DFT results

## O interstitial in amorphous In-Ga-O (In:Ga = 1:2), charge -2, as an oxide ion, with O bonded to Ga at 1.94 Å, Ga at 1.95 Å, In at 2.08 Å
r2SCAN results
remark: a learned potential made the glass
highest harmonic wavenumber of the defect's atoms, with the host held: 568 cm-1
Bader charge of that O: -1.28 e